- Ti2Ni2Cu2GaAl [P-4m2]: r²SCAN computed band gap Eg 0.0 eV
- VSb2Se4 [C2/m]: r2SCAN+rVV10 computed band gap Eg 0.4 eV